DFT results

Compound & Case & Functional & Remark & ΔE (Pup state minus P_down state) [J m-2] \\
\hline
Cr(001)/P4mm-PbZr₀.₅Ti₀.₅O₃(001)/Cr(001) junction in short circuit & 16 cation planes thick, ending in (Zr,Ti)O2 below and PbO above, ordered alloy, bcc Cr strained to fit the film, abrupt single-domain model & spin-polarized r2SCAN+rVV10 on geometries relaxed without spin & not checked against measurements; an energy is sensitive to spin & 0.47 \\
short-circuited Ru(0001)/HfO₂(111)/Ru(0001) capacitor with a polar Pca2_1 film & 6 cation planes thick, hcp Ru strained to fit the film, abrupt single-domain model, polarization counted from cubic fluorite, with 1/2 N added for each outermost cation at its top interface & PBEsol with a finer k-mesh on r2SCAN+rVV10 geometries & not checked against measurements & -0.41 \\
Pd(001)/PbTiO₃(001)/SrRuO₃(001) capacitor, listed top to bottom, with SrO-ended SrRuO₃ and tetragonal P4mm PbTiO₃, in short circuit & 17 cation planes thick, ending in TiO2, cubic perovskite SrRuO3 and fcc Pd strained to fit the film, abrupt single-domain model & PBEsol on r2SCAN+rVV10 geometries & not checked against measurements & 0.24 \\
a shorted capacitor of wurtzite Al0.67Sc0.33N (0001) between Mo(110) electrodes & 8 cation planes thick, ordered alloy with zigzag chains of the rarer cation, bcc Mo strained to fit the film, single domain, with Ti in place of the metal of the electrode's first plane at its top interface & r2SCAN+rVV10 & not checked against measurements; an interface reacted; an energy is sensitive to the k-mesh & 0.99 \\
shorted FeCAP made of (001)-oriented Pca21 Hf₀.₅Zr₀.₅O₂ and (111)-oriented, titanium-terminated TiN electrodes & 8 cation planes thick, ordered alloy, rock-salt TiN strained to fit the film, single domain, polarization counted from cubic fluorite, with Si in place of all the outermost cations at its top interface & spin-polarized r2SCAN+rVV10 on geometries relaxed without spin & not checked against measurements; an interface reacted & -0.02 \\
a shorted capacitor of polar (Pca21) Hf0.5Zr0.5O2 (111) between Ru(0001) electrodes & 6 cation planes thick, ordered alloy, hcp Ru strained to fit the film, abrupt single-domain model, polarization counted from cubic fluorite, with V in place of all the outermost cations and 1/2 O added for each outermost cation at its top interface & spin-polarized r2SCAN+rVV10 on geometries relaxed without spin & not checked against measurements & -0.52 \\
short-circuited Mo(110)/Hf₀.₅Zr₀.₅O₂(001)/Mo(110) capacitor with a polar Pca2_1 film & 8-cation-plane ordered-alloy film, bcc Mo electrodes strained to the film's in-plane lattice, abrupt monodomain model, P referenced to cubic fluorite, top electrode's interfacial plane replaced by Pt & PBEsol with a finer k-mesh on r2SCAN+rVV10 geometries & not checked against measurements; an electrode reconstructed & -1.18 \\
shorted capacitor of wurtzite Al0.67Sc0.33N (0001) on Mo(110) and under Ru(0001) & 8 cation planes thick, ordered alloy with zigzag chains of the rarer cation, bcc Mo and hcp Ru strained to fit the film, abrupt single-domain model & PBEsol on r2SCAN+rVV10 geometries & not checked against measurements; an energy is sensitive to the k-mesh & -0.60 \\
a shorted capacitor of tetragonal (P4mm) PbTiO3 (001) between Ni-ended NiAl(001) electrodes & 16 cation planes thick, ending in TiO2 below and PbO above, CsCl-type NiAl strained to fit the film, abrupt single-domain model & PBEsol on r2SCAN+rVV10 geometries & not checked against measurements & -0.51 \\
wurtzite Al₀.₆₇Sc₀.₃₃N(0001) capacitor with Ru(0001) electrodes under short-circuit boundary conditions & 8 cation planes thick, ordered alloy with zigzag chains of the rarer cation, hcp Ru strained to fit the film, abrupt single-domain model, with 1/3 N added for each outermost cation at its top interface & PBEsol with a finer k-mesh on r2SCAN+rVV10 geometries & not checked against measurements & -1.10 \\
shorted FeCAP made of (001)-oriented Pca21 Hf₀.₅Zr₀.₅O₂ and (100)-oriented, oxygen-terminated RuO₂ electrodes & 8 cation planes thick, ordered alloy, rutile RuO2 strained to fit the film, abrupt single-domain model, polarization counted from cubic fluorite, with 1 O added for each outermost cation at its top interface & LDA on r2SCAN+rVV10 geometries & not checked against measurements; an energy is sensitive to spin & -0.92 \\
shorted FeCAP made of (001)-oriented Pca21 HfO₂ and (111)-oriented, titanium-terminated TiN electrodes & 8 cation planes thick, rock-salt TiN strained to fit the film, abrupt single-domain model, polarization counted from cubic fluorite, with 1 O removed for each outermost cation at its top interface & LDA on r2SCAN+rVV10 geometries & not checked against measurements; an energy is sensitive to spin & -0.18 \\